Computed values

1. Sc3Pt2Au (P4/mmm), 197Au Mössbauer spectrum: DFT (r2SCAN) Au quadrupole splitting 0.24 mm/s, V$_{zz}$(Au) 2.24 ×10²¹ V/m², asymmetry parameter of the electric field gradient at Au 0.00
2. monoclinic Bi$_2$In$_4$S$_9$(001) grown on orthorhombic scandium(III) selenide (001): r2SCAN+rVV10 with HSE06 band edges (remark: this method missed its lab check) conduction-band offset (film minus the substrate) 0.20 eV
3. Au$_3$Zr$_5$S (P6$_3$/mcm, No. 193), Au-197 Mossbauer data: DFT (r2SCAN) Au quadrupole splitting 2.38 mm/s, V$_{zz}$(Au) 21.7 ×10²¹ V/m², asymmetry parameter of the electric field gradient at Au 0.44
4. Fe$_2$TlRbI$_8$ (C2/m, No. 12): r2SCAN+U+rVV10 n-type DOS effective mass 11 m₀, 300 K effective density of conduction-band states N$_C$ 9.5e+20 cm⁻³, energy separation to the next conduction band of the same spin 0.00 eV, effective hole mass 2.9 m₀, m*$_{DOS}$,h 5.5 m₀, effective density of states for holes at room temperature 3.2e+20 cm⁻³